First-principles data

YbO(OH) in P21/m by r²SCAN -> EFG V_zz (H) 4.47 ×10²¹ V/m², H quadrupolar asymmetry parameter η_Q 0.00, H quadrupolar coupling magnitude 0.309 MHz, highest-frequency H NQR line 0.232 MHz
cubic BaYMg₄ in F4̄3m, #216 by r²SCAN -> average net Bader charge per Ba atom 0.86 e, average net Bader charge per Y atom 0.98 e, average net Bader charge per Mg atom -0.46 e